An ordered monolayer of the phosphonic acid C10H6F17O3P (R-PO(OH)2 → RPO3H* + ½ H2, R = 1H,1H,2H,2H-perfluorodecyl) on bare Ni(111) (3.21 molecules per nm², 1 per cell) was studied in rev-vdW-DF2 (remark: this kind of calculation missed its lab check; such tilts were far too large), where its chain tilt angle from the surface normal equals 42 °.
An ordered monolayer of the phosphonic acid C4H11O3P (R-PO(OH)2 → RPO3H* + ½ H2, R = butyl) on pristine (111) facet of Rh (3.22 molecules/nm², 1 per cell) was studied in rev-vdW-DF2 (remark: this kind of calculation missed its lab check; such tilts were far too large), where its chain tilt angle from the surface normal equals 66 °.
Within rev-vdW-DF2, an ordered monolayer of the silanetriol C4H12O3Si (O-H* + R-Si(OH)3 → O-Si(OH)2R* + H2O, R = butyl) on α-quartz SiO2(10-10) with 7.6 vicinal silanols per nm² (3.82 molecules/nm², 1 per cell) (remark: this kind of calculation missed its lab check; such tilts were far too large; the silanes aren't cross-linked) is found to have a chain tilt angle from the surface normal of 49 °.
An ordered monolayer of the thiol C11H24S (R-SH → RS* + H*, R = undecyl, H* on a surface anion) on bare (10-10) surface of AlN (3.24 molecules/nm², 1 per cell) was studied in rev-vdW-DF2 (remark: this kind of calculation missed its lab check; such tilts were far too large), where its chain tilt angle from the surface normal equals 52 °.